Simulation summary

r2SCAN+rVV10 gives the band of the Si-N stretch of NH bonded to Hf and Si (mixed with the bend of NH bonded to Hf and Si; one mode per cell) at the reacting site after the step N-H* + HfCl4 → N-HfCl3* + HCl on amorphous Si3N4 with 4.3 NH2 and 4.3 NH per nm² (1.2 nm² cell) (remark: not checked against measurements; one small patch, and a learned potential made the glass; the product may have lower forms) an infrared intensity (per cell, field normal to the surface) of 28 km/mol.
r2SCAN+rVV10 predicts that the band of the skeletal bend at Hf bonded to six O (mixed with the In-O stretch of O bonded to two Hf and In; symmetric Hf-O stretch of O bonded to two Hf and In; one mode per cell) at the reacting site after the step O-H* + InMe3 → O-InMe2* + CH4 on hydroxylated monoclinic HfO2(-111) slab carrying 2.3 bridging and 2.3 terminal OH groups per square nanometer (slab model with a cell area of 1.3 nm²) (remark: not checked against measurements; noisy force constants; the product may have lower forms) has an infrared intensity (per cell, field normal to the surface) of 140 km/mol.
r2SCAN+rVV10 predicts that the band of the Zr-Cl stretch of Cl bonded to Zr (one mode per cell) at the reacting site after the step Hf-O-H* + ZrCl4 → Hf-O-ZrCl3* + HCl (earlier: HfCl4 binds at O-H and loses Cl as HCl, then H2O replaces the grafted group's Cl with OH, releasing HCl (three times)) on SiO2(101) (α-cristobalite, 4.9 single silanols/nm²) (slab model with a cell area of 1.6 nm²) (remark: not checked against measurements; the product may have lower forms; less sure, as it couples to atoms that were held) has an infrared intensity (per cell, field normal to the surface) of 0.9 km/mol.
DFT-PBEsol gives the band of the in-plane vibration of H bonded to three Mo (mixed with the up-and-down vibration of H bonded to three Mo; the 3rd highest in wavenumber of 3 such; 2 modes per cell) at the reacting site after the step SiH3* → SiH2* + H* (earlier: SiH4 dissociates at its bond to H) on bare molybdenum (110) substrate (slab model with a cell area of 1.1 nm²) (remark: not checked against measurements; the product may have lower forms) an infrared intensity (per cell, field normal to the surface) of 0.2 km/mol.
DFT-PBEsol predicts that the band of the O-H stretch of hydrogen-bonded OH bonded to Ga and In (the higher in wavenumber of 2 such; one mode per cell) at the reacting site after the step O-H* + MoO2Cl2 → O-MoO2Cl* + HCl on amorphous InGaZnO4 with 6.9 OH per nm² (1.2 nm² cell) (remark: not checked against measurements; one small patch, and a learned potential made the glass; the product may have lower forms) has an infrared intensity (per cell, field normal to the surface) of 98 km/mol.
DFT-PBEsol gives the band of the symmetric N-C stretch of CH3 bonded to N (2 modes per cell) at the reacting site after the step Si-H* + HfCp(NMe2)3 → Si-Hf(C5H5)(NMe2)2* + HNMe2 on H-passivated Si(100)-2×1 surface made up of H–Si–Si–H dimers (slab model with a cell area of 1.2 nm²) (remark: not checked against measurements; the product may have lower forms) an infrared intensity (per cell, field normal to the surface) of 4.3 km/mol.
DFT-PBEsol gives the band of the skeletal bend at C bonded to two C, Co and N (mixed with the skeletal bend at CH bonded to two C and Co; the 2nd highest in wavenumber of 3 such; one mode per cell) at the reacting site after the step aniline → NHPh* + H* (aniline dissociates at a bond to H) on bare cobalt (0001) substrate (slab model with a cell area of 0.8 nm²) (remark: not checked against measurements; the product may have lower forms) an infrared intensity (per cell, field normal to the surface) of 0.9 km/mol.
r2SCAN+rVV10 predicts that the band of the O-H stretch of OH bonded to Al (one mode per cell) at the reacting site before the step O-H* + SiMe3(NMe2) → O-SiMe3* + HNMe2 on hydroxylated α-Al2O3(1-102) slab bearing 4.1 terminal and 4.1 bridged OH per square nanometer of surface (slab model with a cell area of 1.2 nm²) (remark: not checked against measurements) has an infrared intensity (per cell, field normal to the surface) of 16 km/mol.
r2SCAN+rVV10 gives the band of the antisymmetric Si-C stretch of CH3 bonded to Si (mixed with the rock of CH3 bonded to Si; one mode per cell) at the reacting site after the step S-H* + SiMe3(NMe2) → S-SiMe3* + HNMe2 on mixed adlayer of H2S, SH and H on sphalerite-structure ZnS(110), formed by adsorbing one molecule per top-layer Zn and dissociating a third of the molecules (slab model with a cell area of 1.2 nm²) (remark: not checked against measurements; the product may have lower forms) an infrared intensity (per cell, field normal to the surface) of 0.0 km/mol.
r2SCAN+rVV10 gives the band of the antisymmetric N-C stretch of CH3 bonded to N (mixed with the rock of CH3 bonded to N; the higher in wavenumber of 2 such; 4 modes per cell) at the reacting site after the step Hf(NMe2)4 → Hf(NMe2)3* + NMe2* on clean p(2×2)-reconstructed Ge(100) surface with asymmetric dimers (slab model with a cell area of 1.3 nm²) (remark: not checked against measurements; the product may have lower forms) an infrared intensity (per cell, field normal to the surface) of 18 km/mol.
r2SCAN+rVV10 gives the band of the bend of CH bonded to two C and Co (the 5th highest in wavenumber of 6 such; 2 modes per cell) at the reacting site after the step CoCp(CO)2 → Co(C5H5)(CO)* + CO* on bare rhodium (111) substrate (slab model with a cell area of 1.0 nm²) (remark: not checked against measurements; the product may have lower forms) an infrared intensity (per cell, field normal to the surface) of 0.5 km/mol.
rev-vdW-DF2 predicts that the band of the umbrella of CH3 bonded to Si (3 modes per cell) at the reacting site before the step SiMe3* → SiMe2* + Me* (earlier: SiMe3(NMe2) dissociates at its bond to NMe2) on bare iridium (111) substrate (slab model with a cell area of 1.0 nm²) (remark: not checked against measurements) has an infrared intensity (per cell, field normal to the surface) of 2.1 km/mol.